r2SCAN+rVV10 run on RuLa3Te2 (space group I4/mmm, no. 139) finished: volume-normalised absorption cross-section of a small spherical particle in water over 400–700 nm = 7.4 μm²/μm³, volume-normalised absorption cross-section of a small spherical particle in water over 700–1350 nm = 9.8 μm²/μm³
r2SCAN+rVV10 run on ordered RuI2.5Cl0.5 (space group Amm2, no. 38) finished: volume-normalised absorption cross-section of a small spherical particle in water over 400–700 nm = 13 μm²/μm³, volume-normalised absorption cross-section of a small spherical particle in water over 700–1350 nm = 2.0 μm²/μm³
r2SCAN run on Al12RuY4 (space group Im-3m, no. 229) finished: volume-normalised absorption cross-section of a small spherical particle in water over 400–700 nm = 13 μm²/μm³, volume-normalised absorption cross-section of a small spherical particle in water over 700–1350 nm = 5.2 μm²/μm³
r2SCAN run on ZnPdIrSc (space group F-43m, no. 216) finished: volume-normalised absorption cross-section of a small spherical particle in water over 400–700 nm = 22 μm²/μm³, volume-normalised absorption cross-section of a small spherical particle in water over 700–1350 nm = 4.2 μm²/μm³